Formula	Space group	Case	Theory	Remark	Result
α-quartz SiO2	P3_221	O–Ge defect pair (O_i–Ge_Si), charge -1, C1 symmetry, atom: the defect's O, with 1 Si, 1 Ge and 1 O as neighbours	r²SCAN	-	highest local vibrational mode (LVM) frequency with only this atom allowed to move 604 cm-1; Einstein-oscillator wavenumber ν̃_E for one atom vibrating along its second-stiffest axis in an otherwise rigid lattice 573 cm-1; lowest vibrational wavenumber from the single-atom partial Hessian (all other atoms frozen) 280 cm-1
isolated neutral S–Mn diatomic system	-	lowest electronic state found, classical scattering, repulsive part of the potential, vs. center-of-mass energy	scalar-relativistic CCSD(T)	not checked against measurements	momentum transfer cross-section σmt at a collision energy of 100 eV 3.02 Å²; momentum transfer cross-section σmt at a collision energy of 300 eV 1.81 Å²; momentum transfer cross-section σmt at a collision energy of 1000 eV 0.900 Å²; momentum transfer cross-section σmt at a collision energy of 3000 eV 0.413 Å²
gas-phase dissociation Ta(NEt)Cl3 → TaCl3 + NEt	-	-	r²SCAN-D4//ωB97X-D3(BJ)	not checked against measurements; a ground state's spin is unsure	bond strength (BDE, 0 K) 6.04 eV
aqueous conversion of [HfCl4(H2O)2] (octahedral, singlet) to [HfCl4(H2O)3] (pentagonal bipyramidal, singlet)	-	equation balanced using liquid H2O	r²SCAN-D4/SMD//B3LYP-D4 with no outer waters	not checked against measurements	standard Gibbs energy difference (products − reactants) at 25 °C 15.8 kJ mol⁻¹
otherwise hydrogen-covered silicon (110) face	-	band of the scissor of SiH2 bonded to Cl and Ge (one mode per cell) at the reacting site after the step SiH2Cl2(g) → SiH2Cl* + Cl* (at two bonded surface atoms (bare Ge and bare Ge)), cell area 1.3 nm²	GGA-PBEsol	not checked against measurements; the product may have lower forms; rough, from few k-points	absolute IR intensity A per cell (E ∥ surface, both directions summed) 190 km/mol
wz-CoO(0001) with 5.7 bridging OH nm⁻², as a model of the native oxide on cobalt	-	HfCl4 adsorbed on a full inhibitor layer of acetylacetone (enol) (bound by Hacac + OH* → C5H7O2* + H2O; 2.8 per nm²), 1.40 nm² supercell	HSE06-D3(BJ)//r²SCAN+rVV10	not checked against measurements; includes a rearrangement of the surface	molecular adsorption energy (negative if bound) -2.38 eV
clean Mo(110)	-	bis(tert-butylimido)bis(dimethylamido)molybdenum adsorbed on a full inhibitor layer of (dimethylamino)trimethylsilane (bound by SiMe3(NMe2) → SiC5H14N* + ½ H2; 2.0 per nm²), 1.54 nm² supercell	r²SCAN+rVV10	not checked against measurements; includes a rearrangement of the surface; the inhibitors move aside, over an unknown barrier	molecular adsorption energy (negative if bound) -1.30 eV
H-transfer step from adsorbed COOH to the Ru(10-11) surface, COOH* → CO2* + H*	-	-	harmonic transition-state theory on rev-vdW-DF2	this method missed its lab check on barriers	log10 k_fwd (s⁻¹) at 200 °C 6.6; log10 k_fwd (s⁻¹) at 300 °C 7.8; log10 k_fwd (s⁻¹) at 400 °C 8.6; log10 of the backward rate constant in site⁻¹ s⁻¹ at 300 °C and unit coverages 4.1
Si-H bond oxidation by H2O2 in water (SiGe cluster model Si(GeH3)(SiH3)2-H)	-	single-step oxidation in 1 M etchant, 3 extra water molecules treated explicitly	PBE0-D3(BJ)/SMD//B3LYP-D4	this method missed its lab check; B3LYP-D4 and ωB97M-V disagree, so the saddle may be misplaced	effective activation Gibbs energy at 25 °C (maximum rise above the lowest preceding minimum, reactants included) 141.1 kJ mol⁻¹; log10 of the per-bond transition state theory rate in s⁻¹ at 25 °C in 1 M etchant -11.9
the gas-phase dissociation MnCl(CO)3⁻ → Mn(CO)3 + Cl⁻	-	-	ωB97M-V//ωB97X-D3(BJ)	not checked against measurements; the double hybrid and the other functionals disagree	ΔE_diss(0 K) 2.50 eV
4H-SiC	P63mc	interstitial H next to interstitial N, 4H polytype, charge +1, spin 1/2, about Cs symmetry, nucleus: H with 1 C at 1.09 Å, part of the defect, 1.98 Å from the atom with the most spin	HSE	-	¹H isotropic hyperfine coupling constant -12.4 MHz; ¹H anisotropic hyperfine constant b (A∥ = a + 2b) 5.69 MHz; spin density integrated over the atom's Voronoi cell 0.009 electrons; l = 0 projected spin population in the atom's PAW sphere -0.003 electrons; p-orbital spin population in the atom's PAW sphere 0.001 electrons
cubic AlAs	-	F-for-As substitution, zero net charge, vacancy-interstitial-type complex with fluorine off-center, concentration 1x10^20 cm^-3	HSE06 (partly with r²SCAN force constants) + T-matrix and Boltzmann transport	the same calculation in r2SCAN missed its lab check	κph at T = 200 K 40.5 W/mK; κph at T = 400 K 25.0 W/mK; κph at T = 600 K 18.8 W/mK
Zr substituting for Hf at the 180° domain wall on (010) in ferroelectric orthorhombic (Pca2_1) HfO2	-	with the tetragonal pattern kept and the polar layers in register, at +1% biaxial strain across the polar axis, charge 0, defect at (0, 0, 0) of the non-polar parent's cell, one defect per 53 Å² of wall	r²SCAN+rVV10	not checked against measurements	defect–domain-wall binding energy (positive = attractive) 0.026 eV; absolute difference in defect energy between the two domains 0.000 eV
process MoO(NH2)Cl3(a) → MoO(HCl)(NH)Cl2(a) on a β-Mo2N(001) slab terminated by Mo/N	-	-	rev-vdW-DF2	this method missed its lab check; only an estimate, as no saddle converged	forward activation barrier from the adsorbed reactant 1.48 eV
amorphous InGaZnO4	-	O atom (bonded to 3 In and 1 Zn; 3.44 Å from the defect) at interstitial H (charge +1; as a hydroxyl; nearest metals Ga at 2.5 Å, In at 2.6 Å, In at 2.7 Å, In at 2.9 Å and Ga at 2.9 Å)	HSE06 on r²SCAN geometries	such values missed their lab check; a learned potential made the glass; includes a lasting rearrangement of the glass	C_Q (e²qQ/h) of ¹⁷O -1.45 MHz
bare Si(100), with buckled dimers (p(2×2)) versus methylated amorphous SiO2 (a model of SiOCH), with 2.8 Si-CH3 and 1.4 OH per nm²	-	initial uptake of SiHCl3 with no inhibitor, precursor at 10 Pa	transition-state theory on rev-vdW-DF2//r²SCAN+rVV10 (no better than guessing on published processes)	this method missed its lab check on sticking probabilities; first steps on ideal surfaces, not a film's selectivity; one patch of a glass that a learned potential made; the slab may have a lower form; this approach missed its lab check on selectivity; uptake on SiOCH may be too high	log10 S at 400 °C (S being the uptake rate on bare Si divided by that on SiOCH) 5.5; log10 S at 500 °C (S being the uptake rate on bare Si divided by that on SiOCH) 4.9; log10 S at 600 °C (S being the uptake rate on bare Si divided by that on SiOCH) 3.8
SF6 adsorbate on hydroxylated hexagonal wurtzite ZnO(10-10) with surface densities of 3.0 nm⁻² terminal OH, 3.0 nm⁻² bridging OH and 3.0 nm⁻² H2O	-	not dissociated, surface concentration 0.75E14 cm-2	r²SCAN+rVV10	not checked against measurements	E_ads (negative for stable adsorption) -0.34 eV
Al2O3-covered, indium-terminated InAs(001)	-	O atom (bonded to 2 Al at 1.69 to 1.74 Å with an angle of 143°; 1.6 Å into the amorphous Al2O3 from the interface) in a stack	HSE	one small model of the interface	q_IAO(O) in the ground state -0.94 e
anatase (TiO2)	-	Al-for-Ti substitution, charge +1, spin 1, about Cs symmetry, nucleus: Ti with 6 O at 1.85 to 2.28 Å, 2.06 Å from the atom with the most spin	r²SCAN on HSE06 geometries	a lower, rearranged state exists	e²qQ/h of ⁴⁷Ti 36.0 MHz; spin density integrated over the atom's Voronoi cell -0.041 electrons
layered hexagonal polymorph of AlN (kept unbuckled) containing 4.17% hafnium in its cation sublattice and 4.17% carbon in its anion sublattice	-	zero stress, one Al46Hf2C2N46 special quasirandom structure (SQS)	r²SCAN+rVV10	not checked against measurements	lattice constant a 3.312 Å; c-axis lattice parameter 4.188 Å
reaction Ni(tmeda)Cl* → NiCl* + tmeda* on Al/Ni-terminated NiAl(110)	-	tmeda: tetramethylethylenediamine	rev-vdW-DF2	this method puts whole depositions too far uphill	reaction energy relative to isolated adsorbed species, without coadsorbate interactions 0.26 eV
PH3 adsorbed on Ir(111), with a quarter layer of O in fcc hollows (2×2)	-	coverage 0.98 per nm², intact	vdW-DF2	not checked against measurements; at best metastable, as a reacted form is lower in r2SCAN+rVV10	E_ads (negative for stable adsorption) -1.48 eV
Na2AuSn3	P63/mmc	r2SCAN structure	LAK	-	ballistic-limit conductance per cross-sectional area, current crossing the (0001) plane 0.0896 ×10¹⁵ S/m²; ballistic-limit conductance per cross-sectional area, current crossing the (10-10) plane 0.0939 ×10¹⁵ S/m²; ballistic-limit conductance per cross-sectional area, current crossing the (11-20) plane 0.0975 ×10¹⁵ S/m²; ballistic-limit conductance per cross-sectional area, current crossing the (10-11) plane 0.0893 ×10¹⁵ S/m²
the second intermediate in the aqueous cleavage of the Ge-Ge bond of Ge(GeH3)(OH)2-GeH3 (a cluster model of germanium) by HF	-	3 further explicit waters, etchant at 1 mol/L, associative path; at this point: with the bond broken and a new group on the center	B3LYP-D4/C-PCM	-	germanium–germanium separation along the bond to the leaving group 4.198 Å; germanium–fluorine distance in the new bond 1.795 Å; angle between the newly formed bond and the leaving-group bond 107 °